Task: estimate the r²SCAN ΔSCF result for an O atom (neighbours In at 2.08 Å (which has 5 O), In at 2.11 Å (5 O), In at 2.14 Å (6 O)) in amorphous InGaZnO4 (defect-free, melt-quenched sample 4) (remark: not checked against measurements; a learned potential made the glass).
Answer: ΔBE(O 1s) relative to the O mean in the defect-free film -0.60 eV

Q: What does DFT (r2SCAN) give for Ge (Fd-3m) with Ga on 1.85% of the Ge sites (8.1×10²⁰ cm⁻³) (periodic array of neutral dopants, at the undoped r2SCAN lattice, no spin-orbit coupling, conduction band edge taken at L) (remark: not checked against measurements)?
A: The hole–dopant scattering potential (rms matrix element × cell volume) for states 0.64 Å⁻¹ apart and 0.47 eV from the band edge is 23 eV Å³.

Q: What does r²SCAN+rVV10 give for the reaction AlMe3 → AlMe2* + Me* (AlMe3 = trimethylaluminium) at a full inhibitor layer of acetic acid (bound by AcOH → C2H3O2* + ½ H2; 7.6 per nm²) on bare Ru(0001) slab (1.57 nm² supercell) (remark: not checked against measurements; from a constrained structure, not a true saddle; the inhibitors move aside, over an unknown barrier)?
A: The apparent activation energy relative to the separated reactants is 2.44 eV and the barrier height measured from the adsorbed state is 3.27 eV.

Task: estimate the r²SCAN+rVV10 result for benzotriazole adsorbed on TiN(111), with a full layer of O in the places of the next N (1.08 intact molecules per nm²) (remark: not checked against measurements; an idealized termination; a bond of the surface opens).
Answer: adsorption energy, negative when adsorption is favourable -0.89 eV

Q: What does HSE06 on r²SCAN geometries give for a Zn atom (bonded to 4 O; 3.54 Å from the defect) at an O vacancy holding one H (charge -1; as H on metal; the missing O was bonded to 1 Ga and 2 Zn; nearest metals In at 1.6 Å, In at 1.8 Å, Zn at 1.9 Å, Zn at 3.5 Å and In at 3.6 Å) in amorphous indium gallium zinc oxide with an atomic ratio of In:Ga:Zn = 5:1:3 (remark: such values missed their lab check; a learned potential made the glass; it may ionize in a larger cell; metals trap two of the electrons, and in HSE06 such forms are almost never as stable as charge +1)?
A: The C_Q (e²qQ/h) of ⁶⁷Zn is 28.5 MHz.

Q: What does ωB97M-V//PBE0-D3(BJ) give for the gas-phase reaction Si(CH2Ph)Cl3 → SiCl3 + CH2Ph?
A: The bond dissociation energy at 298 K (as an enthalpy) is 344.4 kJ mol⁻¹, the reaction Gibbs free energy at 298 K and 1 bar is 289 kJ mol⁻¹, the reaction Gibbs free energy at 500 K and 1 bar is 248 kJ mol⁻¹ and the reaction Gibbs free energy at 700 K and 1 bar is 207 kJ mol⁻¹.

Q: What does ωB97M-V/SMD//B3LYP-D4 give for the aqueous cleavage of the Si-N bond of Si(NH2)3-N(CH3)2 (a cluster model of SiCN) by water (helped by H3PO4) (3 further explicit waters, etchant at 1 mol/L, associative path) (remark: this method missed its lab check)?
A: The Gibbs free energy of the product complex relative to the separated reactants at 25 °C is -153.7 kJ mol⁻¹.

Q: What does LAK on r²SCAN geometries give for an O atom (bonded to 2 In, 1 Ga and 1 Zn at 1.85 to 2.37 Å) in amorphous indium gallium zinc oxide with an atomic ratio of In:Ga:Zn = 3:1:2 (defect-free, melt-quenched sample 5) (remark: such values missed their lab check; a learned potential made the glass)?
A: The oxygen-17 quadrupolar coupling C_Q is -3.36 MHz.